Computed values

formula, space group, theory, energy of mixing from Sr2HgGe and Ca2HgGe in the Fm-3m structure [meV/atom]
SrCaHgGe, "I-4m2, No. 119", MS-B86bl, 12.77
Sr3CaHg2Ge2, "P-4m2, No. 115", SCAN, 6.880